First-principles data

tetragonal P42/nmc HfO<sub>2</sub> with Y and P substituting 6.25% and 6.25% of the cations, respectively (no applied stress, one SQS realization with cell contents Hf<sub>28</sub>Y<sub>2</sub>P<sub>2</sub>O<sub>64</sub>) was studied in r2SCAN+rVV10 (remark: the tetragonal cell is distorted, and is tetragonal only on average), where its effective coordination number (ECN) of O equals 3.0 and its mean bond distance of O to its bonded neighbours equals 2.057 Å. Al/Ta-codoped ZrO<sub>2</sub> in the antipolar Pbca phase, 6.25 cation% Al and 6.25 cation% Ta (ε<sub>xx</sub> = ε<sub>yy</sub> = -2% referred to the polar phase's (001) plane, this phase's own lowest-energy orientation, one SQS realization, Zr<sub>28</sub>Al<sub>2</sub>Ta<sub>2</sub>O<sub>64</sub>) was studied in r2SCAN+rVV10, where its effective coordination number (ECN) of O equals 3.3 and its mean bond distance of O to its bonded neighbours equals 2.121 Å. Within r2SCAN+rVV10, Mg/Nb co-substituted Pca2₁ HfO<sub>2</sub> (Mg on 6.25% of cation sites, Nb on 12.5% of cation sites) (no applied stress, one SQS realization with cell contents Hf<sub>26</sub>Nb<sub>4</sub>Mg<sub>2</sub>O<sub>64</sub>) is found to have an effective coordination number (ECN) of O of 3.3 and a mean bond distance of O to its bonded neighbours of 2.112 Å. Within r2SCAN+rVV10, Hf<sub>0.75</sub>Zr<sub>0.25</sub>O<sub>2</sub> + 12.5 at.% Gd (cation basis), orthorhombic Pbca, antipolar, with 3.12% of O sites empty to balance the dopant charge (no applied stress, one SQS realization with cell contents Hf<sub>21</sub>Zr<sub>7</sub>Gd<sub>4</sub>O<sub>62</sub>) is found to have an effective coordination number (ECN) of O of 3.4 and a mean bond distance of O to its bonded neighbours of 2.143 Å. Within r2SCAN+rVV10, La/Ta-codoped HfO<sub>2</sub> in the antipolar Pbca phase, 6.25 cation% La and 6.25 cation% Ta (ε<sub>xx</sub> = ε<sub>yy</sub> = -2% referred to the polar phase's (001) plane, this phase's own lowest-energy orientation, one SQS realization, Hf<sub>28</sub>La<sub>2</sub>Ta<sub>2</sub>O<sub>64</sub>) is found to have an effective coordination number (ECN) of O of 3.3 and a mean bond distance of O to its bonded neighbours of 2.132 Å. Within r2SCAN+rVV10, polar orthorhombic (Pca21) Hf0.75Zr0.25O2 with Mg on 3.12% of the cation sites and compensating vacancies on 1.56% of the O sites (stress-free, one quasi-random Hf23Zr8MgO63 cell) is found to have an effective coordination number (ECN) of O of 3.4 and a mean bond distance of O to its bonded neighbours of 2.130 Å. Within r2SCAN+rVV10, Mg/W-codoped ZrO<sub>2</sub> in the antipolar Pbca phase, 3.12 cation% Mg and 3.12 cation% W (no applied stress, one SQS realization with cell contents Zr<sub>30</sub>MgWO<sub>64</sub>) is found to have an effective coordination number (ECN) of O of 3.4 and a mean bond distance of O to its bonded neighbours of 2.136 Å. charge-compensated Gd-doped Hf<sub>0.75</sub>Zr<sub>0.25</sub>O<sub>2</sub>, space group Pbcn (No. 60), 6.25% cation-site doping, 1.56% of O sites vacant (no applied stress, one SQS realization with cell contents Hf<sub>23</sub>Zr<sub>7</sub>Gd<sub>2</sub>O<sub>63</sub>) was studied in r2SCAN+rVV10, where its effective coordination number (ECN) of O equals 2.9 and its mean bond distance of O to its bonded neighbours equals 2.087 Å. Within r2SCAN+rVV10, O-deficient, Al-doped monoclinic Hf<sub>0.25</sub>Zr<sub>0.75</sub>O<sub>2</sub> (P21/c), 6.25% of cation sites holding Al and 1.56% of O sites empty for charge neutrality (no applied stress, one SQS realization with cell contents Zr<sub>23</sub>Hf<sub>7</sub>Al<sub>2</sub>O<sub>63</sub>) is found to have an effective coordination number (ECN) of O of 3.3 and a mean bond distance of O to its bonded neighbours of 2.116 Å. Ga/V-codoped ZrO<sub>2</sub> in the antipolar Pbca phase, 9.38 cation% Ga and 9.38 cation% V (no applied stress, one SQS realization with cell contents Zr<sub>26</sub>Ga<sub>3</sub>V<sub>3</sub>O<sub>64</sub>) was studied in r2SCAN+rVV10, where its effective coordination number (ECN) of O equals 3.1 and its mean bond distance of O to its bonded neighbours equals 2.079 Å.